With optB88-vdW//rev-vdW-DF2, we obtain for the CHCHCHC + O → CCHCHC + OH reaction with all species adsorbed on Ir(100) (remark: the same calculation in rev-vdW-DF2 missed its lab check) an activation barrier from the separately adsorbed reactants of 0.76 eV.
Calculations on the MoF₂* + H* -> MoF* + HF* step on the Si-terminated Mo₅Si₃(110) slab with optB88-vdW//rev-vdW-DF2 (remark: the same calculation in rev-vdW-DF2 missed its lab check; the saddle is only one stage's, and another may be higher; DFT didn't follow the whole path) yield an activation barrier from the separately adsorbed reactants of 1.25 eV.
With rev-vdW-DF2, we obtain for the reaction Rh(CH2CHCH2)(CO)2* + H* → Rh(CO)2* + CH3CHCH2* on Si-terminated MnP-type RhSi(011) (axes b < a < c) precovered with 12.6 H per nm² (1.58 nm² cell) (remark: this method missed its lab check on clean surfaces' barriers; the layer rearranges into a higher form than its reference, and a lower one may exist; the barrier may be too low, as DFT didn't follow the whole path; DFT didn't follow the whole path) an activation barrier from the separately adsorbed reactants of 1.05 eV.
With r2SCAN+rVV10//rev-vdW-DF2, we obtain for the elementary step *Zn(C₂H₅)₂ + *WOF₄ → *Zn(C₂H₅)₂F + *WOF₃ on the W(110) surface (remark: the same calculation in rev-vdW-DF2 missed its lab check; only an estimate, as no saddle converged; further bonds break past the saddle) an activation barrier from the separately adsorbed reactants of 2.35 eV.
With r2SCAN+rVV10//rev-vdW-DF2, we obtain for the surface step MoF₆* + SiCl₃* → MoF₅* + SiCl₃F* at Si-terminated MoSi₂(101̄1) in its hexagonal phase (remark: the same calculation in rev-vdW-DF2 missed its lab check; the surface itself rearranges; only an estimate, as no saddle converged; further bonds break past the saddle) an activation barrier from the separately adsorbed reactants of 1.13 eV.
With optB88-vdW//rev-vdW-DF2, we obtain for the C₂H₅ + O → C₂H₄ + OH reaction with all species adsorbed on Rh(100) (remark: the same calculation in rev-vdW-DF2 missed its lab check; a lower path, on which other bonds change too, may exist) an activation barrier from the separately adsorbed reactants of 0.76 eV.
With r2SCAN+rVV10//rev-vdW-DF2, we obtain for the reaction Ru(C2H5)Cp(CO)2* + O* → Ru(C2H5)(CO)2* + cyclo[CH(O)CHCHCHCH]* on Ru(0001) precovered with 5.0 O per nm² (periodic surface cell of 1.59 square nanometres) (remark: the same calculation in rev-vdW-DF2 missed its lab check on clean surfaces' barriers; the barrier may be too high, as the path starts above the reactants' lowest state; only an estimate, as no saddle converged) an activation barrier from the separately adsorbed reactants of 2.15 eV.
Calculations on the reaction ZrCpCl3* + H* → ZrCl3* + CpH* on Si-terminated ZrSi2(021) (axes c < a < b) with RPBE//rev-vdW-DF2 (remark: the saddle is only one stage's, and another may be higher; DFT didn't follow the whole path) yield an activation barrier from the separately adsorbed reactants of 2.15 eV.